First-principles data

formula; symmetry; method; result
In3AsSe6; P-1; the study of doping limits (r²SCAN+rVV10, against HSE06's band edges); n-type doping limit below the conduction-band bottom 0.26 eV
Sr4GeN4; C2/c; the study of doping limits (r²SCAN, against HSE06's band edges); "n-type doping limit below the conduction-band bottom -0.44 eV; p-type doping limit above the valence-band top 0.59 eV"
K2MgSnTe4; I-42m; the study of doping limits (r²SCAN, against HSE06's band edges); n-type doping limit below the conduction-band bottom 0.02 eV
CaSn2O5; Cmcm; the study of doping limits (r²SCAN, against HSE06's band edges); "n-type doping limit below the conduction-band bottom -1.08 eV; p-type doping limit above the valence-band top 1.95 eV"
AgAlS2; P3m1; the study of doping limits (r²SCAN, against HSE06's band edges); n-type doping limit below the conduction-band bottom 1.35 eV
RbSbTe2; R-3m; the study of doping limits (r²SCAN+rVV10, against HSE06's band edges); "n-type doping limit below the conduction-band bottom 0.36 eV; p-type doping limit above the valence-band top 0.28 eV"
KBa3Ga5Se10Cl2; P1; the study of doping limits (r²SCAN+rVV10, against HSE06's band edges); "n-type doping limit below the conduction-band bottom 1.24 eV; p-type doping limit above the valence-band top 0.78 eV"
Li5Nb6O18; P1; the study of doping limits (r²SCAN, against HSE06's band edges); n-type doping limit below the conduction-band bottom 4.50 eV